First-principles data

La2TaNbO8 [C2] (-0.75% biaxial strain in the (100) plane) was studied in HSE06@PBE, where its calculated smallest direct gap equals 5.937 eV.